Simulation summary

Zr6GeBi2 in P-62m, P-62m order with 42% unlike pairs / MACE-MPA-0 (machine-learned potential) / elastic stiffness c44: 60.63 GPa / max. Γ phonon freq. (computed cell): 234.1 cm-1 / energy difference ΔE with respect to the P-62m arrangement having 50% dissimilar-atom pairs: 119.0 meV per atom / isotropic Poisson ratio (VRH): 0.303 / longitudinal sound speed in the polycrystalline material: 4.511 km s⁻¹ / transverse acoustic velocity vT in polycrystalline form: 2.396 km s⁻¹
LaAuCuGa2 in P4/nmm, -0.5% biaxial strain in the (001) plane / DFT-PBEsol (remark: doubtful) / elastic strain energy: 0.412 meV per atom
AuScO2 in R-3m / DFT-PBEsol / directionally averaged hole effective mass (harmonic mean): 0.349 m_0 / Voigt–Reuss–Hill shear modulus: 43.27 GPa / E_VRH: 118.4 GPa / elastic stiffness c11: 209.0 GPa / elastic stiffness c12: 76.76 GPa
Au3Bi in I4/mmm / DFT-PBEsol / E_form: 0.07 eV/atom